{"compound": "BeZnS2", "space_group": "Pmc21", "system": "(010) surface, 12.5 Å film", "method": "r²SCAN+D3(BJ)", "calculated lowest direct bandgap [eV]": 3.659}
{"compound": "Y2SeSTe", "space_group": "#44", "method": "HSE", "compression modulus [GPa]": 45}
{"compound": "MgCaF4", "system": "(001)-cut slab, thickness t ≈ 8 Å (ordered-cell indices), H substitution at the outermost F sites", "method": "HSEsol", "conduction band minimum below the vacuum level [eV]": 0.73}
{"compound": "barium cuprate", "space_group": "#123", "system": "neutral barium vacancy defect (Vac_Ba), 32-atom host supercell", "method": "r²SCAN+D4", "N(E) within ~0.4 eV of EF [states/eV per atom]": 0.475}